First-principles data

VO(PO4) [P4/n]; r2SCAN+rVV10; mean electron effective mass: 3.10 electron masses
U$_4$As$_3$N$_4$ [#38]; r²SCAN; net spin moment (with spin-orbit coupling): 4.97 μB per formula unit